Simulation summary

transition-state theory on optB88-vdW//r2SCAN+rVV10 gives the reaction O-H* + HfCp(NMe2)3 → O-Hf(C5H5)(NMe2)2* + HNMe2 (HfCp(NMe2)3 = (cyclopentadienyl)tris(dimethylamido)hafnium) at a full inhibitor layer of 1-octanethiol (bound by OctSH + OH* → C8H17S* + H2O; 4.2 per nm²) on amorphous HfO2 with 6.7 OH/nm² (1.19 nm² supercell, gas pressure 10 Pa) (remark: not checked against measurements; from a constrained structure, not a true saddle; one patch of a glass that a learned potential made; the final products' energy is unknown; with estimated vibrations) a log10 of the net rate per site in s⁻¹, ignoring competing reactions (150 °C) of -155.2, a log10 of the net rate per site in s⁻¹, ignoring competing reactions (250 °C) of -126.9 and a log10 of the net rate per site in s⁻¹, ignoring competing reactions (350 °C) of -107.7.